Calculated properties

formula & space group & case & functional & remark & result \\
\hline
m-hafnium dioxide & - & ($\mathrm{C_{O}}$ + $\mathrm{Si_{Hf}}$) complex, charge -1, spin 1/2, on the O site with 4 Hf at a mean 2.20 Å, about C1 symmetry, nucleus: O with 3 Hf at 2.03 to 2.14 Å, 3.06 Å from the atom with the most spin & HSE & this charge is never the stable one & p-orbital spin population in the atom's PAW sphere 0.017 electrons \\
near-interface carbon interstitial in Al$_2$O$_3$/4H-SiC(0001) & - & 1.1 Å into the amorphous Al2O3 from interface 1, the Si face, (0001), of 4H-SiC against Al2O3, bonded to 1 Al + 2 O at charge +2, bonded to 3 Al + 1 O at charge -2, Fermi level at the VBM of 4H-SiC, against graphite & HISS & one site in one model; includes a wider rearrangement of the stack; the defect moves or rebonds away from this site; not converged with the cell's size; its depth differs with its charge; not checked against measurements & formation energy of the defect with charge q = -2 9.20 eV \\
polar orthorhombic (Pca21) ZrO2 with Lu on 6.25% of the cation sites and compensating vacancies on 1.56% of the O sites & - & (001) film at -2% biaxial strain, one quasi-random Zr30Lu2O63 cell, lowest unconstrained path found for polarization reversal in 32 formula units & HSE06 on r²SCAN+rVV10 geometries & not checked against measurements & transition-state energy for polarization switching, relative to the initial polar state 24.7 meV per formula unit \\
solid Hf(C8H16NO)4 (C8H16NO has SMILES CC(C)N=C([O-])C(C)(C)C) & - & molecular crystal, space group Cc, 2 formula units per primitive cell, hypothetical packing copied from the Zr analogue & rev-vdW-DF2 & - & mean Hf–O bond distance 2.198 Å; mean Hf–N bond distance 2.289 Å; shortest nonbonded H...H distance between molecules 2.19 Å; shortest intermolecular C···H distance 2.86 Å; shortest nonbonded C...C distance between molecules 3.50 Å \\
the third intermediate in the aqueous cleavage of the Ge-O bond of Ge(OH)F2-OSiH3 (a cluster model of SiGe's oxide) by OH⁻ & - & 3 further explicit waters, etchant at 1 mol/L, associative path; at this point: adduct & ωB97M-V/SMD//B3LYP-D4 & - & Ge(central)–O(leaving) Wiberg index 0.59; net atomic charge of the germanium centre from intrinsic atomic orbitals 1.75 e; net atomic charge of the leaving O from IAO population analysis -1.02 e \\
hydroxylated (101) face of α-cristobalite SiO$_2$ with 4.9 OH nm⁻² present as single silanols & - & band of the O-H stretch of OH bonded to Hf and Sn (one mode per cell) at the reacting site after the step Sn-O-H* + HfCl4 → Sn-O-HfCl3* + HCl (earlier: SnCl4 binds at O-H and loses Cl as HCl, then H2O replaces the grafted group's Cl with OH, releasing HCl (three times)), 1.6 nm² cell & GGA-PBEsol & the product may have lower forms & average bond length for the stretching mode 0.975 Å \\
SiH$_3$N(CH$_3$)$_2$* → SiH$_2$N(CH$_3$)$_2$* + H* on Co/Si-terminated CoSi(100) with 4.3 preadsorbed PF$_3$ per nm² & - & 1.17 nm² cell & harmonic transition-state theory on optB88-vdW//rev-vdW-DF2 & the same calculation in rev-vdW-DF2 missed its lab check on clean surfaces' barriers; may be too fast, as any rise to the separated fragments isn't counted & common logarithm of the reaction probability per surface collision from the gas phase at 300 °C, layer blocking not included 0.0 \\
O dangling bond (backed by one Si) with added F near the interface of SiO2 on the polar faces of 4H-SiC & - & 3.3 Å into the amorphous SiO2 from interface 1, the Si face, (0001), of 4H-SiC against SiO2 & HSE & one site in one model; the site was built around H, so may be tight; a lower structure may be missing; the passivant doesn't stay bonded at the defect; the defect moves or rebonds away from this site; a nearby site is lower; a lower state of another sort isn't counted; its depth differs with its charge; not checked against measurements & E$_b$(F) at constant q = 0 (vs. free F atom, E$_b$ > 0 means bound) 4.58 eV \\
zinc-blende ZnTe & - & $\mathrm{Pt_{i}}$ defect & r²SCAN+rVV10 & - & Bader charge of the Pt atom in charge state +1 -0.55 e; Bader charge of the Pt atom in charge state 0 -0.61 e; Bader charge of the Pt atom in charge state -1 -0.80 e; Bader charge of the Pt atom in charge state -2 -0.92 e \\
AlH(CH3)2 adsorbed on Al/Co-terminated CoAl(110) precovered with 6.6 CO per nm² & - & 0.91 nm² cell & optB88-vdW//rev-vdW-DF2 & the same calculation in rev-vdW-DF2 missed its lab check on clean surfaces; an adsorbed state may be short-lived; it may split as it lands & ΔΔE_ads vs. clean surface (positive = weaker binding) 0.53 eV \\
zircon-type ZrSiO$_4$ & - & ($\mathrm{La_{Zr}}$ + $\mathrm{N_{O}}$) complex, charge 0, spin 1, about Cs symmetry, nucleus: O with 1 Si at 1.61 Å, 1 Zr at 2.16 Å and 1 La at 2.34 Å, 2.76 Å from the atom with the most spin & HSE & the ground state is unsure & isotropic ¹⁷O HFCC -1.12 MHz; ¹⁷O anisotropic hfi parameter (A∥ − a)/2 -1.06 MHz; ¹⁷O quadrupolar coupling constant C$_Q$ -2.99 MHz; EFG asymmetry (V$_{xx}$ − V$_{yy}$)/V$_{zz}$ 0.46; N↑ − N↓ in the atom's Voronoi cell 0.013 electrons; p-orbital spin population in the atom's PAW sphere 0.011 electrons \\
Ni at the coincidence interface of Mo(110) with N-terminated WC-type TaN(0001) & - & one solute atom per 1.05 nm², matched at 15:14 surface cells, rotated by 0.4°, TaN strained by 1.4% and -0.7% & r²SCAN & not checked against measurements; an idealized interface, with no sites tried inside the TaN; the fracture surfaces are metastable & ΔE$_{seg}$ (free surface) for a solute moving from a bulk Mo substitutional site onto the Mo fracture surface, negative if bound -1.46 eV \\
InSb (space group F-43m) doped with 9.0×10²⁰ cm⁻³ Mg occupying 6.25% of the In sublattice & - & periodic array of neutral dopants, at the undoped r2SCAN+rVV10 lattice, no spin-orbit coupling & TASK on r²SCAN geometries & not checked against measurements & computed host E$_g$ without dopants 0.403 eV \\
gaseous SnMe2(NMe2) & - & name: (dimethylamido)dimethyltin & binary-encounter-Bethe (BEB) theory on G0W0 levels//ωB97X-D3(BJ) & not checked against measurements & electron-impact ionization rate constant (Maxwellian EEDF, T$_e$ = 2 eV) 1.1e-15 m³/s; electron-impact ionization rate constant (Maxwellian EEDF, T$_e$ = 3 eV) 6.4e-15 m³/s; electron-impact ionization rate constant (Maxwellian EEDF, T$_e$ = 5 eV) 3.4e-14 m³/s; electron-impact ionization rate constant (Maxwellian EEDF, T$_e$ = 10 eV) 1.6e-13 m³/s \\
corundum (aluminium oxide) & - & ($\mathrm{Hf_{Al}}$ + $\mathrm{V_{Al}}$) complex, charge -3, spin 1/2, about C1 symmetry, nucleus: O with 3 Al at 1.81 to 1.93 Å and 1 Hf at 2.15 Å, 2.15 Å from the atom with the most spin & r²SCAN on HSE06 geometries & - & ¹⁷O quadrupolar coupling constant C$_Q$ 1.92 MHz; N↑ − N↓ in the atom's Voronoi cell 0.056 electrons \\
clean (0001) surface of ruthenium & - & band of the symmetric Ru-Si stretch of SiH bonded to three Ru (one mode per cell) at the reacting site before the step SiH2* → SiH* + H* (earlier: SiH4 dissociates at its bond to H, then the fragment gives H to the face), 1.0 nm² cell & rev-vdW-DF2 & not checked against measurements; one H had left the Si atom beforehand, which the equation doesn't show & infrared band strength per cell for out-of-plane polarisation 2.7 km/mol \\
ferroelectric orthorhombic (Pca2_1) Hf$_{0.5}$Zr$_{0.5}$O$_2$(001) sandwiched between RuAl(110) electrodes under short-circuit conditions & - & 8 cation planes thick, ordered alloy, CsCl-type RuAl strained to fit the film, abrupt single-domain model, polarization counted from cubic fluorite, with 1/2 O added for each outermost cation at its top interface, at the top electrode & TASK on r²SCAN+rVV10 geometries & the same calculation in r2SCAN+rVV10 missed its lab check; includes any change in the interface's bonding & ΔΦ$_B$ for electrons (P away from electrode − P toward electrode) 0.07 eV \\
(110) face of bare tantalum & - & ordered monolayer of the thiol C12H23F3S (R-SH → RS* + ½ H2, R = 12,12,12-trifluorododecyl), 4.35 molecules per nm², 1 per cell & rev-vdW-DF2 & this kind of calculation missed its lab check & height of the monolayer's topmost atom above that of the uncoated surface, excluding hydrogen atoms 15.7 Å \\
wurtzite ZnO doped with Si (2.08% of cation sites), charge-compensated by cation vacancies (2.08% of cation sites) & - & stress-free, one quasi-random Zn46SiO48 cell, uniform polarization reversal through the layered hexagonal structure & r²SCAN+rVV10 & not checked against measurements & transition-state energy for polarization switching, relative to the initial polar state 99.3 meV per formula unit; relative energy of the reversed state (initial state = 0, dopants not redistributed) 0.0 meV per formula unit; ½ΔP on switching, c-axis component 85.4 μC/cm² \\
hexagonal molybdenum monophosphide & P$\bar{6}$m2 & WC-type structure, in tension along [0001], other stresses relaxed & r²SCAN & past the first instability in r2SCAN & volume change at 32.5% tensile strain 6.3 %; volume change at 35% tensile strain 7.1 %; volume change at 37.5% tensile strain 7.7 %; volume change at 40% tensile strain 8.3 %; volume change at 42.5% tensile strain 8.9 % \\
Ia-3 phase of In$_2$O$_3$ with antimony incorporated at 3.12% of its indium sites (9.5×10²⁰ dopants per cm³) & - & periodic array of neutral dopants, site beside 6 O, at the undoped r2SCAN lattice, site symmetry -3, no spin-orbit coupling & HSE06 on r²SCAN geometries & this method missed its lab check; another form is close in energy, and other methods may prefer it & computed bandgap shift of the undoped host with the same number of added electrons and a uniform compensating background -0.215 eV; optical band gap widening (undoped host, same electron concentration, jellium background) 1.595 eV; optical effective mass of the undoped host with the same number of electrons added in a jellium background 0.426 m_e; unscreened free-carrier plasma energy of the undoped crystal with as many electrons and a uniform neutralising background 2.48 eV \\
wurtzite AlN & P63mc & B on Al's site next to Mg on Al's site, charge +1, spin 1, about Cs symmetry, nucleus: Al with 4 N at 1.86 to 1.90 Å, 1.9 Å from the atom with the most spin, mean of 2 alike & r²SCAN on HSE06 geometries & the isotropic part lacks core polarization & isotropic hyperfine parameter a for ²⁷Al -14.2 MHz; ²⁷Al dipolar hyperfine coupling b (A$_∥$ = a$_{iso}$ + 2b) 0.64 MHz \\
amorphous-phase Zr$_2$Al$_2$O$_7$ & - & one N2 molecule, at one cell's bottleneck, in a ring of 1 Al, 3 Zr and 4 O atoms, centred 1.84 Å from the nearest atom of the undisturbed glass, closest contact N to O 2.18 Å & transition-state theory on r²SCAN+rVV10 & not checked against measurements; a learned potential made the glass; bonds of the glass change; for the intact gas, which may also react with the glass; the gas is partly an ion, which semilocal DFT favours; the barrier is only a lower bound for its path; a lower path may be missing; uncertain by an order of magnitude or more; a real film may be far more permeable & log10 permeability coefficient (mol m⁻¹ s⁻¹ Pa⁻¹) for that cell at 25 °C, dilute gas -99.0; log10 permeability coefficient (mol m⁻¹ s⁻¹ Pa⁻¹) for that cell at 200 °C, dilute gas -68.3; log10 permeability coefficient (mol m⁻¹ s⁻¹ Pa⁻¹) for that cell at 400 °C, dilute gas -52.8 \\
zinc blende Al0.67Sc0.33N with Ca on 2.08% of the cation sites and Ti on 2.08% of the cation sites & - & stress-free, one quasi-random Al30Sc16TiCaN48 cell & r²SCAN+rVV10 & - & volume per cation site 23.60 Å3 \\